{"compound": "lanthanum iridium silicide (LaIrSi)", "space_group": "P2₁3, No. 198", "method": "r²SCAN", "superconducting transition temperature for μ* = 0.10 [K]": 0.12, "superconducting transition temperature for μ* = 0.16 [K]": 0.00}
{"compound": "TaRu₃ intermetallic", "space_group": "P6̄m2, No. 187", "method": "r²SCAN", "superconducting transition temperature for μ* = 0.10 [K]": 10, "superconducting transition temperature for μ* = 0.16 [K]": 6.8}
{"compound": "titanium nitride (Ti₄N₃)", "space_group": "Cmmm, No. 65", "method": "r²SCAN", "superconducting transition temperature for μ* = 0.10 [K]": 2.9, "superconducting transition temperature for μ* = 0.16 [K]": 0.64}
{"compound": "L12 ScPt₃", "space_group": "Pm3̄m, No. 221", "method": "r²SCAN", "superconducting transition temperature for μ* = 0.10 [K]": 0.16, "superconducting transition temperature for μ* = 0.16 [K]": 0.00}
{"compound": "lanthanum ruthenium gallium carbide (La₂Ru₂Ga₂C)", "space_group": "C2/m, No. 12", "method": "r²SCAN", "superconducting transition temperature for μ* = 0.10 [K]": 1.0, "superconducting transition temperature for μ* = 0.16 [K]": 0.25}
{"compound": "D019 TiAl₃", "method": "r²SCAN", "superconducting transition temperature for μ* = 0.10 [K]": 1.5, "superconducting transition temperature for μ* = 0.16 [K]": 0.26}
{"compound": "rhodium boride (Rh₂B)", "space_group": "Pnma, No. 62", "method": "r²SCAN", "superconducting transition temperature for μ* = 0.10 [K]": 2.9, "superconducting transition temperature for μ* = 0.16 [K]": 1.1}
{"compound": "PdRhO₂ delafossite", "method": "r²SCAN", "superconducting transition temperature for μ* = 0.10 [K]": 0.00, "superconducting transition temperature for μ* = 0.16 [K]": 0.00}
{"compound": "niobium vanadium phosphide (NbVP)", "space_group": "Pnma, No. 62", "method": "r²SCAN", "superconducting transition temperature for μ* = 0.10 [K]": 5.0, "superconducting transition temperature for μ* = 0.16 [K]": 2.0}
{"compound": "lanthanum titanium antimonide (La₃TiSb₅)", "space_group": "P6₃/mcm, No. 193", "method": "r²SCAN", "superconducting transition temperature for μ* = 0.10 [K]": 0.27, "superconducting transition temperature for μ* = 0.16 [K]": 0.00}
{"compound": "WMo3", "space_group": "Fm-3m", "method": "PBEsol + spin-orbit coupling", "superconducting transition temperature for μ* = 0.10 [K]": 0.75, "superconducting transition temperature for μ* = 0.16 [K]": 0.00}
{"compound": "LaRuRhGa2", "space_group": "I-4m2", "method": "r²SCAN", "superconducting transition temperature for μ* = 0.10 [K]": 0.15, "superconducting transition temperature for μ* = 0.16 [K]": 0.00}
{"compound": "zirconium platinum antimonide (Zr₆PtSb₂)", "space_group": "P6̄2m, No. 189", "method": "PBEsol + spin-orbit coupling", "superconducting transition temperature for μ* = 0.10 [K]": 0.42, "superconducting transition temperature for μ* = 0.16 [K]": 0.00}
{"compound": "Cr3Si-type Nb₃Pt", "method": "PBEsol + spin-orbit coupling", "superconducting transition temperature for μ* = 0.10 [K]": 17, "superconducting transition temperature for μ* = 0.16 [K]": 13}
{"compound": "rocksalt ScBi", "space_group": "Fm3̄m, No. 225", "method": "r²SCAN", "superconducting transition temperature for μ* = 0.10 [K]": 0.00, "superconducting transition temperature for μ* = 0.16 [K]": 0.00}
{"compound": "Ti₄GeC₃ MAX phase", "method": "r²SCAN", "superconducting transition temperature for μ* = 0.10 [K]": 0.14, "superconducting transition temperature for μ* = 0.16 [K]": 0.00}